DFT results

amorphous Ga-Zn-O with Ga:Zn = 1:2, Ga atom (bonded to 4 O; 3.93 Å from the defect) at interstitial H (charge -1; as H on metal; nearest metals Ga at 1.7 Å, Zn at 1.7 Å, Ga at 2.6 Å, Zn at 2.9 Å and Zn at 3.3 Å)
functional: LAK on r²SCAN geometries
remark: such values missed their lab check; a learned potential made the glass; usually not the lowest form at this charge
⁷¹Ga quadrupolar coupling constant C_Q: 18.1 MHz

amorphous Ga-Zn oxide (Ga:Zn = 2:1), Ga atom (bonded to 5 O at 1.85 to 2.01 Å), defect-free, quenched sample 6
functional: r²SCAN with semicore states
remark: such values missed their lab check; a learned potential made the glass
⁷¹Ga quadrupolar coupling constant C_Q: -10.2 MHz

a-Ga2O3, Ga atom (bonded to 4 O; 2.81 Å from the defect) at interstitial H (charge +1; as a hydroxyl; nearest metals Ga at 2.4 Å, Ga at 2.4 Å, Ga at 2.8 Å, Ga at 3.0 Å and Ga at 3.3 Å)
functional: DFT (r2SCAN)
remark: such values missed their lab check; a learned potential made the glass; the sign means little, as η is near 1
⁷¹Ga quadrupolar coupling constant C_Q: -7.3 MHz
asymmetry parameter η of the electric field gradient tensor: 0.94

amorphous 2:3:1 indium-gallium-zinc oxide, Ga atom (bonded to 4 O; 3.09 Å from the defect) at interstitial H (charge -1; as H on metal; nearest metals Zn at 1.6 Å, Zn at 1.8 Å, In at 2.6 Å, Ga at 3.1 Å and Ga at 3.4 Å)
functional: DFT (r2SCAN)
remark: such values missed their lab check; a learned potential made the glass; usually not the lowest form at this charge; includes a lasting rearrangement of the glass
⁷¹Ga quadrupolar coupling constant C_Q: 18.9 MHz
asymmetry parameter η of the electric field gradient tensor: 0.43

amorphous Ga-Zn oxide (Ga:Zn = 1:1), Ga atom (bonded to 4 O at 1.82 to 1.92 Å), defect-free, quenched sample 5
functional: r²SCAN with semicore states
remark: such values missed their lab check; a learned potential made the glass
⁷¹Ga quadrupolar coupling constant C_Q: 14.0 MHz

amorphous In-Ga-O with In:Ga = 1:1, Ga atom (bonded to 4 O; to 5 O without the defect; 2.36 Å from the defect) at an O vacancy (charge 0; the missing O was bonded to 2 In and 2 Ga; nearest metals In at 2.0 Å, Ga at 2.0 Å, Ga at 2.4 Å, In at 2.9 Å and In at 3.4 Å)
functional: LAK on r²SCAN geometries
remark: such values missed their lab check; a learned potential made the glass; the sign means little, as η is near 1
⁷¹Ga quadrupolar coupling constant C_Q: 13.0 MHz

amorphous In-Ga-O with In:Ga = 1:2, Ga atom (with a share of the trapped electrons; neighbours O at 1.85, 1.92 and 2.00 Å; nearest metal Ga at 2.46 Å; 3.93 Å from the defect) at interstitial H (charge -1; as a hydroxyl; nearest metals In at 2.5 Å, In at 2.5 Å, Ga at 2.5 Å, Ga at 2.6 Å and In at 2.6 Å)
functional: LAK on r²SCAN geometries
remark: such values missed their lab check; a learned potential made the glass; metals trap two of the electrons, and in HSE06 such forms are almost never as stable as charge +1; the sign means little, as η is near 1
⁷¹Ga quadrupolar coupling constant C_Q: -31.3 MHz
asymmetry parameter η of the electric field gradient tensor: 0.86

amorphous In-Ga-Zn oxide (In:Ga:Zn = 1:3:2), Ga atom (bonded to 5 O; 3.88 Å from the defect) at an O vacancy (charge 0; the missing O was bonded to 1 In, 2 Ga and 1 Zn; nearest metals In at 1.6 Å, Ga at 2.0 Å, Zn at 2.1 Å, Ga at 2.2 Å and Zn at 3.6 Å)
functional: DFT (r2SCAN)
remark: such values missed their lab check; a learned potential made the glass
⁷¹Ga quadrupolar coupling constant C_Q: -19.6 MHz
asymmetry parameter η of the electric field gradient tensor: 0.72

amorphous In-Ga-O with In:Ga = 3:1, Ga atom (bonded to 6 O; 2.46 Å from the defect) at interstitial H (charge +1; as a hydroxyl; nearest metals Ga at 2.5 Å, In at 2.5 Å, Ga at 2.7 Å, In at 2.7 Å and Ga at 3.0 Å)
functional: LAK on r²SCAN geometries
remark: such values missed their lab check; a learned potential made the glass; includes a lasting rearrangement of the glass
⁷¹Ga quadrupolar coupling constant C_Q: 17.9 MHz

amorphous In-Ga-O with In:Ga = 2:1, Ga atom (bonded to 6 O; to 5 O without the defect; 2.58 Å from the defect) at two interstitial H from a split H2 (charge 0; as one H on metal and a hydroxyl; the metals nearest to either H are In at 1.8 Å, Ga at 2.6 Å, In at 2.7 Å, In at 2.7 Å and In at 2.8 Å)
functional: DFT (r2SCAN)
remark: such values missed their lab check; a learned potential made the glass
⁷¹Ga quadrupolar coupling constant C_Q: -11.3 MHz
asymmetry parameter η of the electric field gradient tensor: 0.80

amorphous 1:4:1 indium-gallium-zinc oxide, Ga atom (bonded to 5 O; 3.31 Å from the defect) at interstitial H (charge -1; as a hydroxyl; nearest metals Zn at 2.7 Å, In at 2.7 Å, In at 3.1 Å, Zn at 3.2 Å and Ga at 3.3 Å)
functional: LAK on r²SCAN geometries
remark: such values missed their lab check; a learned potential made the glass; metals trap two of the electrons, and in HSE06 such forms are almost never as stable as charge +1
⁷¹Ga quadrupolar coupling constant C_Q: 9.5 MHz

amorphous In-Ga-O with In:Ga = 1:5, Ga atom (bonded to 4 O; 2.66 Å from the defect) at an O vacancy (charge +2; the missing O was bonded to 1 In and 2 Ga; nearest metals In at 1.9 Å, Ga at 2.0 Å, Ga at 2.6 Å, Ga at 2.7 Å and In at 3.3 Å)
functional: HSE06 on r²SCAN geometries
remark: such values missed their lab check; a learned potential made the glass; includes a lasting rearrangement of the glass
⁷¹Ga quadrupolar coupling constant C_Q: 12.1 MHz

amorphous 2:1:2 indium-gallium-zinc oxide, Ga atom (bonded to 5 O; 3.27 Å from the defect) at an O vacancy holding two H (charge +2; as one H on metal and a hydroxyl; the missing O was bonded to 2 In and 1 Zn; nearest metals In at 1.8 Å, Zn at 2.5 Å, Zn at 2.7 Å, In at 2.8 Å and Zn at 3.2 Å)
functional: LAK on r²SCAN geometries
remark: such values missed their lab check; a learned potential made the glass; the structure isn't a minimum in HSE06; includes a lasting rearrangement of the glass; the sign means little, as η is near 1
⁷¹Ga quadrupolar coupling constant C_Q: 20.3 MHz

amorphous Ga-Zn oxide (Ga:Zn = 5:1), Ga atom (bonded to 4 O at 1.83 to 1.85 Å), defect-free, quenched sample 8
functional: r²SCAN with semicore states
remark: such values missed their lab check; a learned potential made the glass
⁷¹Ga quadrupolar coupling constant C_Q: -20.1 MHz

amorphous 1:2:1 indium-gallium-zinc oxide, Ga atom (bonded to 6 O at 1.90 to 2.29 Å), defect-free, quenched sample 8
functional: r²SCAN with semicore states
remark: such values missed their lab check; a learned potential made the glass
⁷¹Ga quadrupolar coupling constant C_Q: 23.8 MHz

amorphous 4:1:1 indium-gallium-zinc oxide, Ga atom (bonded to 5 O; 3.70 Å from the defect) at an O vacancy (charge +2; the missing O was bonded to 4 In; nearest metals In at 2.2 Å, In at 2.4 Å, In at 2.5 Å, In at 2.7 Å and In at 3.6 Å)
functional: DFT (r2SCAN)
remark: such values missed their lab check; a learned potential made the glass
⁷¹Ga quadrupolar coupling constant C_Q: 11.7 MHz
asymmetry parameter η of the electric field gradient tensor: 0.67